Sn3As2P [C2/m]
functional: rev-vdW-DF2
remark: doubtful: it includes the strain energy of another functional's geometry
energy of mixing from SnP and SnAs in the C2/m structure: 3.41 meV/atom